Computed values

BaZrAs<sub>2</sub> in R-3m / DFT (r2SCAN) / rigidity modulus 42 GPa / tensile modulus 104 GPa
Na<sub>3</sub>C<sub>2</sub>As in R-3m / DFT (PBEsol) / rigidity modulus 22 GPa / tensile modulus 56 GPa